Simulation summary

compound	system	functional	remark	result
α-quartz SiO2(0001) (9.7 geminal silanols per nm²) with 6.3 OH per nm² replaced by Cl	one impact of a neutral 25 eV Ar atom, θ_i = 0°, aimed at a spot 0.1 Å from the highest-lying Si atom, trajectory line 1.97 Å from Cl lying 2.7 Å above the top and 1.32 Å from H lying 1.7 Å above the top, T = 0 K, depth counted down from the host's highest atom, negative above it	r²SCAN molecular dynamics	the total energy wasn't well conserved; one trajectory, not a mean	PE gain (t = 382.4 fs) 6.95 eV; PE gain (t = 422.9 fs) 6.27 eV
a free-standing (111) film of 6 cation layers cut from monoclinic (P21/c) Hf0.5Zr0.5O2	Hf and Zr in alternate planes, bare, doped with 2 Y for Hf and 1 O vacancy per 49 Å² cell, dopants in the second cation layer	r²SCAN+rVV10	not checked against measurements; the k-mesh can miss a band edge	IP (surface near the dopants) 6.36 eV; IP (far surface) 7.17 eV; depth of the conduction band minimum below the vacuum level of the face near the dopants 2.55 eV; surface electron affinity on the side of the slab furthest from the dopant atoms 3.37 eV; theoretical energy band gap (counting any surface states) 3.80 eV
conversion of surface-bound cyclo[CCH(O)CHCHCH] to cyclo[C(O)CCHCHCH] by O adatoms, with OH* as co-product, on Cu(111)	-	r²SCAN+rVV10//rev-vdW-DF2	the same calculation in rev-vdW-DF2 missed its lab check	transition-state energy relative to the separately adsorbed reactants 0.70 eV
gallium(III) nitride	oxygen at the nitrogen position adjacent to lithium at the gallium position (O_N–Li_Ga), charge +1, spin 1, about C1 symmetry, nucleus: Ga with 4 N at 1.93 to 1.95 Å, 1.95 Å from the atom with the most spin, the 3rd highest in isotropic coupling's size of 3 such	PBEsol on HSE06 geometries	the isotropic part lacks core polarization	A_iso(⁶⁹Ga) -33.9 MHz; ⁶⁹Ga anisotropic hyperfine parameter b (A∥ = a + 2b) 1.05 MHz